| formula | space group | case | theory | remark | conduction-band effective mass [m_e] |
|---|---|---|---|---|---|
| CdSO4 | I-4 | - | TPSS | - | 0.70 |
| WSSe | - | ultrathin sheet, uniaxially strained in-plane by +1%, normal to a shortest lattice vector | DFT (PBEsol) | - | 0.38 |
| cubic strontium selenate | F$\bar{4}$3m, cubic | - | DFT (PBE) | - | 0.42 |
| trigonal ScBAlN$_{3}$ | P3m1, trigonal | - | DFT (PBEsol) | doubtful | 2.37 |
| Cu2InGaO4 | C2/m | at 7.5 GPa | r2SCAN meta-GGA | - | 0.49 |
| hexagonal SnSrNa$_{2}$O$_{4}$ | P$\bar{6}$m2, hexagonal | +0.8% [0001] uniaxial strain | DFT (PBE) | - | 0.44 |
| trigonal Ga$_{2}$In$_{2}$SSe$_{3}$ | P3m1, trigonal | under biaxial strain of +2% in the (0001) plane | PBE+D3(BJ) | doubtful: the gap is so narrow that the bands may be inverted | 0.09 |
| MgZnO2 | Pm | +2% biaxial strain in the (010) plane | vdW-DF-cx | - | 0.25 |
| Bi2FeAlO6 | R3 | +3% (0001) biaxial strain, out-of-plane dimension fixed | DFT (PBEsol) | not the ground state; doubtful: two programs disagree under PBEsol | 5.15 |
| ZnCdSn2O6 | Cm | -1.5% uniaxial strain along [001] | DFT (PBE) | - | 0.21 |
| trigonal ZrHfS$_{2}$Se$_{2}$ | P3m1, trigonal | - | GLLB-SC | - | 0.58 |
| trigonal Ge$_{2}$As$_{2}$Te$_{5}$ | P$\bar{3}$m1, trigonal | +2% [11$\bar{2}$0] uniaxial strain | GLLB-SC | - | 0.08 |
| Al$_{2}$SeS | - | ultrathin sheet | DFT-LDA | doubtful | 0.52 |
| Sc3InN4 | Cmmm | +1.2% biaxial strain in the (001) plane | DFT-LDA | - | 0.26 |
| trigonal InBN$_{2}$ | P3m1, trigonal | - | PW91 | - | 0.18 |
| Cd2TiSnO6 | R3 | +2% biaxial strain in the (0001) plane | DFT (PBEsol) | - | 0.32 |
| tetragonal TiZrMg$_{2}$O$_{6}$ | P4/mmm, tetragonal | - | rSCAN | - | 0.32 |
| rhombohedral Ga$_{4}$InP$_{3}$As$_{2}$ | R3m, rhombohedral | - | DFT (PBE) | - | 0.10 |
| orthorhombic PZT 50/50 | Pmm2, orthorhombic | - | DFT (PBEsol) | doubtful | 0.99 |
| orthorhombic Al$_{2}$ScGaO$_{6}$ | Pmma, orthorhombic | Pmma chemical order, 67% hetero-pairs | r2SCAN meta-GGA | - | 0.50 |
| tetragonal Cs$_{2}$GeSnCl$_{6}$ | P4/mmm, tetragonal | - | DFT (PBEsol) | doubtful: the gap is so narrow that the bands may be inverted | 0.13 |
| AgCuCl2 | P3m1 | - | DFT (PBE) | - | 0.20 |
| trigonal Zn$_{2}$CaS$_{2}$Se | P3m1, trigonal | - | PBEsol+D3(BJ) | - | 0.17 |
| monoclinic Al$_{4}$CdO$_{7}$ | C2/c, monoclinic | +1.2% [100] uniaxial strain | rSCAN | - | 0.42 |